- a single In adatom on Al(110): r2SCAN+rVV10 nearest-neighbour distance to Al at the saddle point for the most facile hop 2.77 Å, height above the topmost atom of the clean surface at the saddle point of the lowest-barrier hop 1.84 Å, net atomic charge from Bader analysis at the saddle of the easiest hop -0.04 e, magnitude of the adatom's Hirshfeld spin moment at the transition state of the lowest-barrier hop 0.00 Bohr magnetons